Formula, Symmetry, System, Theory, Remark, Result, measured
diamond-cubic germanium, -, -, DFT-PBEsol, -, "near-Fermi-level density of states (DOS, window half-width ≈ 0.2 eV) 0.018 states/eV per atom; Hill-averaged shear modulus GH 48.01 GPa; isotropic Young's modulus in the Voigt–Reuss–Hill (VRH) scheme 116.3 GPa; elastic modulus C11 114.4 GPa; elastic modulus C12 43.71 GPa; elastic modulus C44 58.91 GPa", "shear modulus = 56.4 GPa (isotropic-solid value), Young's modulus = 133 GPa (single crystal, 298 K, whisker, along its axis), C11 = 129.2 GPa (diamond, single crystal), C12 = 48 GPa (diamond), C44 = 68 GPa (diamond, 300 K)"
anti-CdCl2-type cesium oxide, "R-3m, rhombohedral", pressure: 4 GPa, DFT-PBEsol, -, mh* (harmonic average over directions) 1.117 m_e, -
VPbO4, "Cmmm, orthorhombic", lattice fixed to that of VSnO4, DFT-PBEsol, -, "mean distance to the closest neighbouring atom 1.903 angstrom; ⟨dNN⟩ (Pb site, 6-fold coordination) 2.111 angstrom", -
FeCoNi6, R-3m, -, SevenNet-l3i5 (machine-learned potential), -, atomic volume 10.9 Å^3/atom, -
W3Ni2, "P4/mmm, tetragonal", -, DFT-PBE, doubtful, E_form 0.11 eV/atom, -
TaW2MoS8, "P3m1, trigonal", -, GFN1-xTB (tight binding), doubtful: it relaxed to a cell whose proportions differ from the given one's by over 8%, elastic modulus C33 86.56 GPa; elastic modulus C44 6.38 GPa; ν (Hill average) 0.302, -
Cs2LiBiCl6, "P4/mmm, tetragonal", -, DFT (LDA), doubtful, mh* (harmonic average over directions) 2.040 m_e, -
PdAg, "P-6m2, hexagonal", lattice fixed to that of AuAg, revPBE, -, calculated Eg 0.00 eV, -
Fe6CoNi5, P4/mmm, -, WC, doubtful: it includes the strain energy of another functional's geometry, E_form -0.05 eV/atom, -
Na2MnGeO4, "Pc, monoclinic", -, PBE+U, -, largest single-site spin moment (m_max) 4.580 μB, -
MoO3, Cmcm, -, GW (G0W0@PBE), -, calculated Eg 0.63 eV, "MoO3 (α, orthorhombic): band gap = 3.0 eV (bulk, approximate value)"
ordered Sn0.25Si0.625Ge0.125, "P3m1, trigonal", under uniaxial strain of +0.5% in the [11-20] direction, revTPSS, -, "near-Fermi-level density of states (DOS, window half-width ≈ 0.2 eV) 0.067 states/eV per atom", -